MgTi$_3$Ru$_4$ (R$\bar{3}$m, rhombohedral), under biaxial strain of +2% in the (0001) plane, other dimensions fixed | r2SCAN meta-GGA | electronic density of states near the Fermi level (within about 0.2 eV) 0.658 states/eV per atom | E$_{strained}$ − E$_{unstrained}$ 15.55 meV per atom | mean in-plane stress (negative in compression) 8.214 GPa
Al$_4$NSb$_3$ (Cm, monoclinic) | DFT (PBEsol) | electronic density of states near the Fermi level (within about 0.2 eV) 0.148 states/eV per atom
Ca$_2$WInO$_6$ (Fm$\bar{3}$m, cubic), external pressure of 2 GPa | LAK (remark: doubtful: the average over energy may be far from the value at the Fermi level itself, and can even change the other way) | electronic density of states near the Fermi level (within about 0.2 eV) 0.728 states/eV per atom
Hf$_3$Ti$_3$CoSeS (P$\bar{6}$, hexagonal) | SG4 | electronic density of states near the Fermi level (within about 0.2 eV) 0.613 states/eV per atom
Cr3Co (Pm-3n) | DFT-LDA | electronic density of states near the Fermi level (within about 0.2 eV) 1.836 states/eV per atom | maximum atom-resolved spin moment 0.000 Bohr magnetons | spin polarization P close to the Fermi level -5.59 %
Li$_2$CaAg$_2$P$_2$ (R$\bar{3}$m, rhombohedral) | r2SCAN meta-GGA | electronic density of states near the Fermi level (within about 0.2 eV) 0.073 states/eV per atom
NiPd5Si3 (I-4m2) | HSEsol | electronic density of states near the Fermi level (within about 0.2 eV) 0.330 states/eV per atom
Ti$_2$Zr$_2$O (P4/mmm, tetragonal), under biaxial strain of +1.6% in the (110) plane, other dimensions fixed | r2SCAN meta-GGA | electronic density of states near the Fermi level (within about 0.2 eV) 0.993 states/eV per atom | E$_{strained}$ − E$_{unstrained}$ 8.237 meV per atom | mean in-plane stress (negative in compression) 4.977 GPa
CaCuF$_6$ (C2/m, monoclinic) | MS-PBEl | electronic density of states near the Fermi level (within about 0.2 eV) 0.226 states/eV per atom | spin polarization P close to the Fermi level 99.99 % | maximum atom-resolved spin moment 0.619 Bohr magnetons
Zr2Ta3Cr (R-3m), +2.4% uniaxial strain along [1-100] | rVV10 | electronic density of states near the Fermi level (within about 0.2 eV) 1.476 states/eV per atom
Ba₂HfNbO₆ (Fm3̄m), +1% biaxial strain in the (111) plane | r2SCAN meta-GGA | electronic density of states near the Fermi level (within about 0.2 eV) 0.243 states/eV per atom | E$_{strained}$ − E$_{unstrained}$ 2.564 meV per atom | mean in-plane stress (negative in compression) 3.131 GPa
La2AlTe (R-3m) | DFT-LDA | electronic density of states near the Fermi level (within about 0.2 eV) 0.657 states/eV per atom | average Fermi velocity 3.461 10⁵ m/s
Lu$_3$PdNi$_2$ (P4/mmm, tetragonal), fixed Sc$_3$PdNi$_2$ cell | DFT-LDA | electronic density of states near the Fermi level (within about 0.2 eV) 0.543 states/eV per atom
Sc$_3$Mn$_2$Ag (P4/mmm, tetragonal) | HSE06 hybrid DFT (remark: doubtful: it relaxed to a cell whose proportions differ from the given one's by over 8%) | electronic density of states near the Fermi level (within about 0.2 eV) 0.635 states/eV per atom | spin polarization P close to the Fermi level -7.89 % | maximum atom-resolved spin moment 4.429 Bohr magnetons
ZrRh (Pm$\bar{3}$m, cubic) | DFT-LDA | electronic density of states near the Fermi level (within about 0.2 eV) 0.901 states/eV per atom | average Fermi velocity 5.703 10⁵ m/s
Pb2CGe (R3m), +1.5% uniaxial strain along [0001], other dimensions held | WC | electronic density of states near the Fermi level (within about 0.2 eV) 0.257 states/eV per atom | average Fermi velocity 5.746 10⁵ m/s